Calculated properties

Hf(N(CH3)2)2(NH) adsorbed on Hf/N-terminated HfN(100) by rev-vdW-DF2 (remark: the program warned about an electronic state) → sum of net atomic Bader charges over the adsorbate -0.69 e, Δφ on adsorption at 1.03 nm² per adsorbate -0.19 eV, highest harmonic wavenumber of the adsorbate 3405 cm-1
gas-phase electron-impact dissociative ionization e + BH2(OH) → BH2⁺ + OH + 2e by ωB97M-V//ωB97X-D3(BJ) (remark: not checked against measurements) → 0 K thermochemical limit for the reaction 14.68 eV
NO-adsorbed hydroxylated m-HfO2 (-111) surface, 2.3 bridging and 2.3 terminal OH groups/nm², molecular adsorbate, areal density 0.76 nm⁻² by rev-vdW-DF2//r²SCAN+rVV10 (remark: not checked against measurements) → electronic adsorption energy ΔE_ads, exothermic negative -0.50 eV
amorphous In-Ga-Zn oxide (In:Ga:Zn = 1:1:2), O atom (neighbours Ga at 1.82 Å (which has 4 O), In at 2.09 Å (5 O), In at 2.13 Å (5 O); 2.74 Å from the defect) at an O vacancy (charge +2; the missing O was bonded to 1 In and 2 Ga; nearest metals In at 2.2 Å, Ga at 3.0 Å, Ga at 3.0 Å, Zn at 3.1 Å and Ga at 3.4 Å) by LAK with a full core hole on r²SCAN geometries (remark: such values missed their lab check; a learned potential made the glass) → O K-edge XANES onset shift (same atom, with defect minus without) -0.77 eV, O K-edge absorption centroid shift relative to the same atom without the defect -0.11 eV
pseudomorphic Pd on clean TiN(100) by r²SCAN+rVV10 (remark: this method missed its lab check on wetting) → mean adatom binding energy in the first ML, gas-phase atom reference (positive = bound) 3.69 eV
isolated system of one neutral boron atom and one neutral palladium atom, lowest electronic state found, relative to the separated-atom limit by scalar-relativistic CCSD(T) (remark: not checked against measurements; less sure, as one determinant describes the pair poorly) → E_int at R = 0.7 Å 164.7 eV
ZnEt2 adsorbed on bare TiN(111), ending in Ti, coverage 0.68 per nm², intact by r²SCAN+rVV10 (remark: the slab's magnetism is unchecked; the slab's magnetism is probably much exaggerated; at best metastable, as a reacted form is lower in r2SCAN+rVV10) → adsorbate charge state from Bader charge analysis (net charge, electron gain negative) -2.06 e, Δφ upon adsorption -0.63 eV, absolute Hirshfeld spin moment of the adsorbate 0.13 μB
fluorinated β-Ga2O3(010), with 2.9 terminal F and 8.7 bridging F per nm², etch step *GaF3 + HCl(g) → *GaF3-Cl + H (on 1 O) (HCl splitting its H-Cl bond), A_cell = 1.37 nm² by HSE06-D3(BJ)//r²SCAN+rVV10 (remark: the surface is metastable, as it has a lower form) → theoretical Eg of the thin slab before reaction, surface states included 4.51 eV, vacuum-aligned HOMO level of the starting slab -9.85 eV, slab LUMO energy vs. vacuum before the reaction step -5.34 eV, theoretical transition-state bandgap of the thin slab with surface states 3.28 eV
freestanding anatase (I41/amd) TiO2 (100) slab with 4 cation layers, pristine surface by one-shot HSE06 on r²SCAN+rVV10 orbitals and geometries (remark: not checked against measurements; these methods wrongly put other TiO2 phases below rutile) → E − E_bulk(rutile, P42/mnm) 259.5 meV per cation, total energy of the uncleaved crystal relative to that of bulk rutile (space group P42/mnm) -90.5 meV per cation
Co(0001) with a single adatom, reaction Co* + 2 HCl(g) + CO(g) → CoCl2(CO)(g) + H2(g) at the added Co atom (originally bonded to 3 Co), 1.31 nm² slab cell by RPBE//r²SCAN+rVV10 (remark: not checked against measurements; another spin state is close in energy) → overall reaction energy per atom removed -0.75 eV
gas-phase reaction As(SiH3)3 → As(SiH3)2 + SiH3 by PBE0-D3(BJ) → bond dissociation energy at 298 K (as an enthalpy) 279.0 kJ/mol, ΔS(298 K, 1 bar) for the reaction 170 J/(mol K)
a-Al2O3 (7.2 F/nm²), surface Al atom (bonded to F and 3 O, and to F of the adsorbate; 1.3 Å below the adsorbate-free surface's top heavy atom) beside reacted XeF2 (split into Xe (with no bond to the surface) and 2 × F (on Al)), θ = 0.90 nm⁻² by r²SCAN+rVV10 (remark: one small patch, and a learned potential made the glass; the surface is metastable, as it has a lower form; other products may be lower) → Al–F bond length 1.79 Å, shortest Al–O bond 1.86 Å, largest bond length d(Al–O) 2.09 Å, interatomic distance of the Al-F bond (substrate to adsorbate) 1.65 Å
(001) silicon with a Si4O5N2 overlayer, Si dangling bond (backed by three Si, a centre of the Pb family) with P in place of the Si near the interface, Si side of interface 1, d = 0.9 Å by HSE06 (remark: one site in one model; not checked against measurements) → passivation reaction energy (negative if exothermic) exchanging atoms with black P and Si (Fermi level at mid-gap of Si) -1.41 eV
H2O/SiO2 (single molecule on a pristine free-standing hexagonal bilayer), in its well within the opening by r²SCAN+rVV10 → COM distance from the sheet midplane 0.47 Å, acute angle between the line from the molecule's O to the mean of its H and the sheet's normal 60 degrees, QTAIM charge of the molecule -0.01 e, min. r(H_mol···O_sheet) 2.21 Å, min. r(H_mol···Si_sheet) 2.73 Å, min. r(O_mol···Si_sheet) 3.15 Å
a-Ga-Zn-O (cation ratio Ga:Zn = 5:1), 60 Ga atoms, pristine, quenched model 1 by HSE06 on r²SCAN geometries (remark: such values missed their lab check; a learned potential made the glass) → average magnitude of the ⁷¹Ga quadrupole coupling constant C_Q over all Ga atoms 16.4 MHz, mean gallium-71 quadrupolar coupling magnitude C_Q for the 29 atoms with 4 oxygen nearest neighbours 16.3 MHz, mean gallium-71 quadrupolar coupling magnitude C_Q for the 31 atoms with 5 oxygen nearest neighbours 16.6 MHz
In2O3 (Ia-3) with Nb on 6.25% of the In sites (1.9×10²¹ cm⁻³), periodic array of neutral dopants, site beside 6 O, at the undoped r2SCAN lattice, site symmetry 2, no spin-orbit coupling by r2SCAN (remark: not checked against measurements; another form is close in energy, and other methods may prefer it) → mean energy of the second-lowest majority-spin Nb d level in the conduction band (above the valence band edge) 4.37 eV, bottom of the second-lowest majority-spin Nb d level in the conduction band (above the valence band edge) 3.89 eV, top of the second-lowest majority-spin Nb d level in the conduction band (above the valence band edge) 5.03 eV, filling of the second-lowest majority-spin Nb d level in the conduction band 0.0 %, share on Nb of the second-lowest majority-spin Nb d level in the conduction band 56 %
Si0.5Ge0.5(100)-(2×1) with one F per dimer atom, etch step (*Si)2GeF2 → the surface without it + GeF2(g) (GeF2 leaving; once the site has reacted with 1 F2), one Ge at the site coordinated before the step to F at 1.72 and 1.77 Å and Si at 2.39 and 2.40 Å, 1.22 nm² simulation cell by RPBE//r²SCAN+rVV10 (remark: not checked against measurements; one random arrangement of the alloy) → ΔE to the adsorbed final state, prior to desorption 0.99 eV
diffusion of the Sc self-interstitial along the coincidence interface of Al3Sc(111) with Ti-terminated TiN(111), matched at 1:4 surface cells, rotated by 0°, TiN strained by -3.4% and -3.4% by RPBE (remark: the same calculation in r2SCAN missed its lab check; an idealized interface; a path might leave an antisite behind; may depend on the cell's width) → migration barrier Em, [10-1] direction 0.91 eV, migration barrier Em, [-12-1] direction 0.91 eV
cubic ruthenium aluminide (RuAl) (Pm-3m), Co substituting for Ru at the (112) antiphase boundary, 1/2[11-1] shift, after a sideways translation away from the ideal geometry by r2SCAN (remark: this method probably overstates the magnetism) → magnetic moment of the cobalt atom on the lattice site closest to the fault 1.64 μB, μ(Co) far from the fault 0.52 μB
amorphous Zn2SiO4, reaction Si-O + HF → Si-F + H-O of one molecule with one Si-O bond, at one 1.64 Å bond picked for a low transition state, with the attacked Si bonded to 4 O, and the leaving O to 1 Si and 2 Zn at angles of 108° and 125° to the bond by r²SCAN+rVV10 (remark: barely checked against measurements; a learned potential made the glass; other bonds change too; probably about 0.2 eV too low, to judge by coupled cluster on molecules; the search is unsure in glasses with a metal; includes a lasting rearrangement of the glass; a higher saddle may lie on the way) → ETS (vs. free gas + empty glass) -0.41 eV
near-interface regular Zn–O bond, a-HfO2 on a-InGaZn4O7, 1.9 Å into the amorphous InGaZn4O7 from interface 2, total charge 0, reaction: Zn-O + H2 → Zn-H + H-O by r²SCAN+rVV10 (remark: one path at one site in one model; may include a change elsewhere in the stack; not checked against measurements) → EIS relative to neutral site + H2(g) -0.02 eV, ETS relative to neutral site + H2(g) 0.74 eV, final-state energy, EFS, with the bare neutral site and H2 in the gas phase as the energy zero 0.57 eV
Au(001)/P4mm-BaTiO3(001)/Au(001) junction in short circuit, 17 cation planes thick, ending in TiO2, fcc Au strained to fit the film, abrupt single-domain model by r²SCAN+rVV10 (remark: not checked against measurements; carriers spilled into the film in r2SCAN+rVV10, so barriers and fields reflect a pinned band edge, not the interface) → zero-field polarization Pz of the local structure in the middle of the film 19.9 μC cm⁻²
the aqueous half-reaction [VO2Cl2]⁻ + H2O + e⁻ ⇌ [VOCl2(OH)2]²⁻ by ωB97M-V/SMD//B3LYP-D4 with no outer waters and a literature proton hydration energy (remark: this method missed its lab check; the method's mean absolute error on like measurements is 0.49 V) → standard redox potential (vs. SHE) 0.36 V
gaseous HfF3(NH2), name: amidotrifluorohafnium by binary-encounter-Bethe (BEB) theory on Hartree-Fock orbitals with an ωB97M-V threshold (remark: not checked against measurements; Hartree-Fock's electronic state may differ from DFT's) → σ_ion (total, electron impact, 12 eV) 0.141 Å², σ_ion (total, electron impact, 15 eV) 0.444 Å², σ_ion (total, electron impact, 20 eV) 1.50 Å², σ_ion (total, electron impact, 30 eV) 4.09 Å², σ_ion (total, electron impact, 50 eV) 6.76 Å², σ_ion (total, electron impact, 70 eV) 7.91 Å²